Calculated properties

CsRbHfI6 in F-43m | PBE | bulk modulus B 8 GPa
TiSi2O6 in C222, -0.8% [010] uniaxial strain | rigid-ion Morse (force field) | average volume per atom 15.5 Å³ per atom